Calculated properties

With LAK on r2SCAN geometries, we obtain for a Zn atom (bonded to 5 O at 1.97 to 2.17 Å) in amorphous InGaZnO4 (a-InGaZnO4) (quenched structure 8, no defects) (remark: such values missed their lab check; a learned potential made the glass) a quadrupole coupling C_Q of ⁶⁷Zn of -15.1 MHz.